1. FrLi2As, (010) film, about 14 Å thick (on the ordered crystal's own axes), with Ag for the outermost Li: DFT-PBEsol conduction band minimum below the vacuum level 2.7 eV
2. CdZn2S3 (Imm2, no. 44), (100) surface, thickness t = 9.7 Å: DFT-r2SCAN conduction band minimum below the vacuum level 3.7 eV
3. Ti2CrRh (P4/mmm), (110) surface, 6.4 Å film: DFT-r2SCAN net magnetic moment μ 0.6 Bohr magnetons per atom
4. GaAl2BAs4 (Pmm2, no. 25), neutral vacant boron site, 64 atoms per supercell, pure elements as reference: DFT (LDA) (remark: doubtful: it includes the strain energy of another functional's geometry) ΔEf 1.4 eV